Calculated properties

| crystal | case | functional | shortest bond from adsorbate Hf to surface Co [Å] | shortest bond from adsorbate Br to surface Co [Å] | largest adsorption-induced change in Br-Hf bond length [Å] |
|---|---|---|---|---|---|
| HfBr4 adsorbed on bare Co(0001) | coverage 1.19 per nm², intact | r²SCAN+rVV10 | 2.29 | 2.63 | 0.290 |